Mo3C2 (R-3c) by r²SCAN+SOC => formation energy from the elements -0.1 eV atom⁻¹; vs measured: Mo3C2 (phase not stated): formation enthalpy = -64 kJ/mol
In₂B₅N₄As₃ (Cm, #8) by r²SCAN+SOC (remark: doubtful: it includes the strain energy of another functional's geometry) => formation energy from the elements -0.1 eV atom⁻¹
YKSe₂ (P3̄m1, #164) by DFT-PBEsol => formation energy from the elements -1.7 eV atom⁻¹
Ta₃Ir₄Cu (Pmmm, #47) by DFT-PBEsol => formation energy from the elements -0.4 eV atom⁻¹
LuCo₄Ga (F4̄3m, #216) by DFT (LDA) (remark: doubtful) => formation energy from the elements -0.3 eV atom⁻¹
Ti₂BTe (R3̄m, #166) by PET-OMat-S (machine-learned potential) => formation energy from the elements -0.6 eV atom⁻¹
Hf₄CuZnN₂ (P6̄m2, #187) by r²SCAN+SOC (remark: doubtful: it includes the strain energy of another functional's geometry) => formation energy from the elements -1.0 eV atom⁻¹
Ta₅W₃N₈ (C2/m, #12) by rVV10 (remark: doubtful: it includes the strain energy of another functional's geometry) => formation energy from the elements -0.7 eV atom⁻¹